otherwise clean Si(001)-(2×1) surface, reaction SH* → S* + H* (decomposition of an adsorbed fragment; the group's H moves to a surface Si atom that is two bonds from its site, and its S atom bonds to a surface Si atom that is two bonds from its site) at the two atoms of one dimer (Si-SH and Si-H), 2.36 nm² cell / transition-state theory on r2SCAN+rVV10 (remark: this method missed its lab check on barriers; a spin crossing wasn't calculated) / log k (base 10, s⁻¹) relative to the beginning of the reaction pathway, T = 400 °C 7.6 / log k (base 10, s⁻¹) relative to the beginning of the reaction pathway, T = 600 °C 8.7 / log k (base 10, s⁻¹) relative to the beginning of the reaction pathway, T = 800 °C 9.4 / log k (base 10, s⁻¹) relative to the beginning of the reaction pathway, T = 1000 °C 9.9
hydroxylated α-cristobalite SiO2(101) with 4.9 single silanols per nm², reaction O-Ru(EtCp)* + H2O + H2O → O-Ru(OH)* + EtCpH + H2O (co-reactant's ligand exchange; following O-H* + Ru(EtCp)(dmpd) → O-Ru(EtCp)* + Hdmpd; the grafted Ru is bonded to one O and one OH of the surface; dmpd = 2,4-dimethylpentadienyl), 1.63 nm² cell / transition-state theory on rev-vdW-DF2//r2SCAN+rVV10 (remark: r2SCAN+rVV10 missed its lab check on barriers; a lower path may exist; a spin crossing wasn't calculated; the products lie above the transition state) / log10 k (s⁻¹) for barrier crossing from the adsorbed state, 100 °C -1.6 / log10 k (s⁻¹) for barrier crossing from the adsorbed state, 200 °C 1.4 / log10 k (s⁻¹) for barrier crossing from the adsorbed state, 300 °C 3.3 / log10 k (s⁻¹) for barrier crossing from the adsorbed state, 400 °C 4.7